orthorhombic LuAgOSe (space group Ibca) / HSE06 with spin-orbit coupling / calculated band gap 2.4 eV
Cs2NiSb2 (space group P3121) / HSE06 / calculated band gap 0.3 eV